Computed values

low-cristobalite SiO2(101) (single-silanol coverage: 4.9 nm⁻²), band of the rock of CH3 bonded to N (mixed with the antisymmetric N-C stretch of CH3 bonded to N; the 4th highest in wavenumber of 4 such; 4 modes per cell) at the reacting site after the step O-H* + SiMe2(NMe2)2 → O-SiMe(NMe2)2* + CH4, slab model with a cell area of 1.6 nm² by r2SCAN+rVV10 (remark: such values missed their lab check in r2SCAN+rVV10; the product may have lower forms) => harmonic wavenumber of the band's lowest mode 1076 cm-1, harmonic wavenumber of the band's highest mode 1117 cm-1